formula & space group & method & cell volume per atom [Å³ per atom] \\
\hline
AlZr$_{3}$N & Pm$\bar{3}$m & r2SCAN+rVV10 & 17.6 \\